First-principles data

At the DFT-r2SCAN level, CHf2I2 (space group P-3m1) shows a net magnetic moment of 0.0 μB per atom. According to r²SCAN+rVV10, AsHgMoPSe2 (space group P3m1) has a net magnetic moment of 0.0 μB per atom. At the r²SCAN+U level, Au4Mn3O8 (space group P41212) shows a net magnetic moment of 0.6 μB per atom. According to r²SCAN+D4, Cd2Al2Te5 (space group P-3m1) has a net magnetic moment of 0.0 μB per atom. According to DFT-r2SCAN, S5Sc2Ti (space group C2) has a net magnetic moment of 0.0 μB per atom. At the DFT-r2SCAN level, HNi4Ti (space group Cmmm) shows a net magnetic moment of 0.0 μB per atom. According to r²SCAN+U, Ca3Mo2O7 (space group Cc) has a net magnetic moment of 0.0 μB per atom. At the DFT-r2SCAN level, Ag4Au2Pd4Po4Te7 (space group C2/m) shows a net magnetic moment of 0.0 μB per atom. At the DFT-r2SCAN level, LaN6P3 (space group Pbca) shows a net magnetic moment of 0.0 μB per atom. At the DFT-r2SCAN level, CaN4Ti3 (space group P63/mmc) shows a net magnetic moment of 0.0 μB per atom. At the DFT-r2SCAN level, carbon dioxide (space group P42/mnm) shows a net magnetic moment of 0.0 μB per atom. According to DFT-r2SCAN, RuAs4 (space group P-1) has a net magnetic moment of 0.0 μB per atom. At the DFT (LDA) level, Cu3In (space group P63/mmc) shows a net magnetic moment of 0.0 μB per atom. At the r²SCAN+U level, Li2Mn5O10 (space group P-1) shows a net magnetic moment of 0.0 μB per atom. At the DFT-r2SCAN level, Dy6TeO12 (space group R-3) (remark: 4f moments left out) shows a net magnetic moment of 0.0 μB per atom. At the DFT-r2SCAN level, B2C2Hf2Zr (space group R-3m) shows a net magnetic moment of 0.0 μB per atom. According to DFT-r2SCAN, CoH2Pd (space group C2/m) has a net magnetic moment of 0.0 μB per atom. According to r²SCAN+rVV10, Co5Ge5Li3Ti3V2 (space group Imm2) has a net magnetic moment of 0.0 μB per atom. According to DFT-r2SCAN, ZrCuSiAs-type AsLaMnO has a net magnetic moment of 0.0 μB per atom. According to DFT-r2SCAN, CaNb2O6Sr (space group Pmn21) has a net magnetic moment of 0.0 μB per atom. According to DFT-r2SCAN, LiO2Ta (space group P63/mmc) has a net magnetic moment of 0.0 μB per atom. At the r²SCAN+rVV10 level, AsMgTl (space group P4/nmm) shows a net magnetic moment of 0.0 μB per atom. At the r²SCAN+rVV10 level, BaBiIn2 (space group Cmcm) shows a net magnetic moment of 0.0 μB per atom. According to DFT-r2SCAN, Be3Nb2Si (space group R-3m) has a net magnetic moment of 0.0 μB per atom.